DFT results

1. Fe$_{6}$Ga$_{2}$B (space group P$\bar{6}$2m): DFT (LDA) density of states within about 0.4 eV of the Fermi level 0.831 states/eV per atom, spin polarisation near the Fermi level -20.05 %, largest spin moment on one atom 2.115 μB, magnetocrystalline anisotropy (positive for an easy axis) -0.103 meV/atom, magnetocrystalline anisotropy per volume (positive for an easy axis) -1.566 MJ/m³, orbital moment of the most magnetic element 0.041 μB
2. (100)-oriented BaNi$_{2}$Si surface (space group Pmmn), 10.0 Å thick film: DFT-HSE06 (remark: doubtful: it includes the strain energy of another functional's geometry) surface energy 1.05 J/m²
3. Ga$_{2}$S$_{3}$ (space group I4$_{1}$md), substitutional Ge on the Ga site, on 1 of 16 sublattice sites: r²SCAN+rVV10 calculated widest gap near the Fermi level 1.361 eV, calculated gap between filled and empty levels 0.544 eV [expt.: undoped Ga2S3 (α, monoclinic, Cc): optical gap 3.44 eV]
4. Mg$_{8}$La, slab cut parallel to the (110) plane, slab thickness ca. 14 Å, Miller indices {100} in the underlying cubic lattice, In substitution at the outermost Mg positions: DFT-PBEsol work function 4.07 eV
5. Sr$_{5}$RhAg$_{2}$ (space group P$\bar{1}$), substitutional Ru on the Rh site, on 1 of 4 sublattice sites: PET-OMAD-S (machine-learned potential) substitution energy 1.83 eV
6. K4OBr2 (space group I4/mmm), (100) surface, 10.2 Å film: DFT-HSE06 ionization potential 3.49 eV
7. HgZn$_{2}$SSe$_{2}$ (space group I$\bar{4}$m2): DFT-PBEsol elastic Debye temperature 226.7 K
8. Ta$_{6}$W (space group C2/m): DFT-r2SCAN volume 17.8 Å³ per atom
9. Ba2Au6Ge3 (space group P-62m), (10-10) surface, 20.5 Å film: DFT-PBEsol surface energy 0.62 J/m²
10. (11$\bar{2}$0)-oriented Rb$_{2}$NaMnH$_{6}$ surface (space group P$\bar{3}$m1), 11.9 Å thick film: DFT-HSE06 distance between the film's outermost nuclei 11.00 Å, shortest distance between two atoms 1.660 Å
11. Mg$_{7}$Zn$_{2}$Al$_{2}$ (space group C2/m): MACE-MPA-0 (machine-learned potential) volume 20.1 Å³ per atom
12. PdTeI (space group P42/mmc), S substituting for Te, 1 in 8: DFT-r2SCAN substitution energy 0.29 eV
13. (110)-oriented Pd$_{5}$Au$_{4}$Bi surface (space group P4/mmm), 4.7 Å thick film: DFT-HSE06 (remark: doubtful) work function 4.97 eV
14. SrZnIn$_{2}$Sn (space group I4mm): DFT-PBEsol bulk modulus 47 GPa
15. Mg$_{3}$IrO$_{6}$ (space group R$\bar{3}$), substitutional Pt on the Ir site (site 2 of 2), on 1 of 4 sublattice sites: DFT-HSE06 (remark: not the ground state; doubtful) calculated widest gap near the Fermi level 0.629 eV, calculated gap between filled and empty levels 0.629 eV, net spin moment of the cell 3 μB, largest spin moment on one atom 1.727 μB
16. Sr$_{2}$HfAlO$_{6}$ (space group Fm$\bar{3}$m), neutral missing Al atom, 40-atom host supercell: r²SCAN+D3(BJ)+SOC density of states within about 0.4 eV of the Fermi level 0.620 states/eV per atom
17. YScCS (space group P63mc), (11-20) surface, 3.5 Å film: DFT-r2SCAN calculated band gap 1.59 eV
18. TlAlPo$_{2}$ (space group I4/mcm): DFT (LDA) calculated smallest direct gap 0.231 eV
19. MgHfZrZn (space group P4mm): DFT-PBEsol elastic constant C13 66.45 GPa, elastic constant C33 119.3 GPa, elastic constant C44 64.36 GPa, Poisson's ratio (Hill average) 0.275, longitudinal speed of sound in a polycrystal 4.281 km/s, transverse speed of sound in a polycrystal 2.387 km/s
20. Mg$_{2}$PdAu$_{3}$Zn$_{10}$ (space group Cm): DFT-PBEsol volume 15.6 Å³ per atom
21. Na10SrSn12 (space group I-43m), neutral Na vacancy (16-fold site), 46-atom cell, from the pure elements: DFT-HSE06 (remark: doubtful: it includes the strain energy of another functional's geometry) formation energy 1.84 eV
22. (101)-oriented V$_{4}$SiSb$_{2}$ surface (space group I4/mcm), 4.2 Å thick film: DFT-PBEsol density of states within about 0.2 eV of the Fermi level 0.900 states/eV per atom
23. Ge$_{4}$Si$_{11}$C (space group Cm), neutral C on the Si site (site 11 of 11), 32-atom host supercell: HISS density of states within about 0.4 eV of the Fermi level 0.009 states/eV per atom
24. (001)-oriented VSiO$_{3}$ surface (space group C2/c), 7.4 Å thick film: DFT-r2SCAN (remark: not the ground state) surface energy 1.41 J/m²